First-principles data

We ran DFT-PBE on ScInGa2Al4O12 in P1 (remark: doubtful: it includes the strain energy of another functional's geometry) and found that its formation energy is -2.61 eV per atom. We ran rev-vdW-DF2 on ZrHf3Ba4S12 in P-1 and found that its electron effective mass is 0.28 electron masses. When a 2D form of MoWS2Se2 in Cm (N = 2 layers) is calculated with PBE+D3(BJ), the mean distance to the nearest neighbour is 2.444 Å, the height between the outermost atoms is 9.661 Å and the mean spacing of the layers is 6.267 Å. We ran DFT-PBEsol on the (100) surface of ScInN2 in C2/m (13.7 Å film) and found that its surface energy is 1.03 J/m². We ran DFT-PBE on the (010) surface of Cu3AlIn2O6 in C2/m (14.2 Å film) (remark: doubtful: it includes the strain energy of another functional's geometry) and found that its surface energy is 1.05 J/m². We ran DFT-PBEsol on a substitutional Mo impurity at the W site (Mo_W) in WSnNa2O6 in R-3 (substitution level 1/4) (remark: doubtful) and found that its substitution energy is 1.00 eV. When the neutral Ti vacancy (V_Ti) (site 1 of 2) in Ti3NbO8 in Cmmm (24-site supercell) is calculated with r2SCAN+rVV10, the density of states within about 0.4 eV of the Fermi level is 0.462 states/eV per atom. We ran DFT-PBEsol on B substituting for C in CsCNS in Pnma (25% B) and found that its net spin moment of the cell is 1 μB and its largest spin moment on one atom is 0.361 μB. When the (110) surface of Fe2CoNi in P4/mmm (3.6 Å film) is calculated with DFT-PBE, the surface energy is 2.30 J/m². When the indium niobate (0 0 1) surface in P2/c (t_film = 7.8 Å) is calculated with DFT-PBE, the mean distance to the nearest neighbour is 1.942 Å, the distance between the film's outermost nuclei is 6.898 Å and the shortest distance between two atoms is 1.816 Å. When GaScInN3 in Cm is calculated with rSCAN, the calculated band gap is 2.03 eV. We ran DFT-PBE on a substitutional Ga impurity at the Fe site (Ga_Fe) in NiFeV6 in Pm-3 (substitution level 1/4) and found that its density of states within about 0.4 eV of the Fermi level is 1.137 states/eV per atom. When SnGe4Te5 in Cm is calculated with DFT-PBEsol, the volume is 27.0 Å³ per atom. When Ga4CaBaP4 in P-3m1 is calculated with DFT-PBE (remark: without LO-TO splitting), the highest zone-center phonon is 298 cm⁻¹. When a substitutional Cl impurity at the N site (Cl_N) in rock-salt titanium nitride (substitution level 1/16) is calculated with DFT-PBEsol, the lattice constant a is 4.260 Å, the mean distance from the doped site to its 6 nearest neighbours is 2.364 Å and the change in volume per atom is 4.027 %. We ran HSE06@PBE on the (11-20) surface of K4HgP2 in R-3m (5.6 Å film) and found that its calculated smallest direct gap is 1.107 eV. When a 2D form of 1T-platinum diselenide in P-3m1 (N = 3 layers) is calculated with DFT-PBE, the work function is 4.72 eV. We ran DFT-r2SCAN on the TaSiC2 (11-20) surface in R3m (t_film = 9.6 Å) (remark: doubtful: it includes the strain energy of another functional's geometry) and found that its surface energy is 1.93 J/m². We ran DFT-PBEsol on a neutral Ga vacancy in Ga2NAs in P-4m2 (32-atom cell) and found that its largest shift of a host atom is 0.538 Å. We ran DFT-PBE on Pt8Ge3Si5 in Pm and found that its density of states within about 0.4 eV of the Fermi level is 0.279 states/eV per atom. When a sheet of 2H-SnS2 in P-3m1 (2 layers) is calculated with LDA (VWN), the calculated band gap is 1.34 eV. As measured, SnS2 (P-3m1) has a band gap of 2.27 eV (monolayer). We ran DFT-PBEsol on zirconium nitride in Immm and found that its density of states within about 0.4 eV of the Fermi level is 0.335 states/eV per atom. We ran rSCAN on a 2D form of 1T-titanium diselenide in P-3m1 (N = 4 layers) and found that its work function is 5.55 eV. We ran DFT-PBEsol on Al2PAs in Pmn21 and found that its volume is 21.6 Å³ per atom.